Simulation summary

Y3FeO6 in Cmc21
functional: r2SCAN+U
formation energy per atom: -3.40 eV/atom

CsIn2TiCl6 in C2/m
functional: r2SCAN+U+rVV10
valence-band separation E_v1 − E_v2 within the VBM spin channel: 0.71 eV

Mo3MnAl2C2 in P3m1
functional: r2SCAN
second-order elastic constant C11: 322 GPa
second-order elastic constant C12: 85.9 GPa
second-order elastic constant C13: 126 GPa
second-order elastic constant C33: 303 GPa
second-order elastic constant C44: 134 GPa
second-order elastic constant C14: 0.5 GPa

Sr2AuGa3 in P-6m2
functional: r2SCAN
mean Sr Bader volume: 20.5 Å³
mean Au Bader volume: 32.7 Å³
mean Ga Bader volume: 27.1 Å³

Ra2La2MgTi3O12 in R-3m
functional: r2SCAN
volume per atom: 12.7 Å3/atom

Rb3CeNb2O8 in P-3m1
functional: r2SCAN+U
calculated E_g (direct): 1.86 eV

La5MgAg4 in P4/mmm
functional: r2SCAN
plasma frequency ω_p: 4.01 eV
RMS Fermi velocity: 4.62 ×10⁵ m/s
bulk resistivity × electron mean free path: 16.0 ×10⁻¹⁶ Ω m²
lowest plasma frequency ω_p: 3.51 eV
maximum plasma frequency: 4.24 eV
ρλ along the most favorable axis: 14.3 ×10⁻¹⁶ Ω m²

Y3FeGe3 in C2/m
functional: r2SCAN
shortest Fe–Ge bond length: 2.42 Å
minimum Ge–Ge interatomic distance: 2.71 Å
shortest Y–Ge bond length: 2.93 Å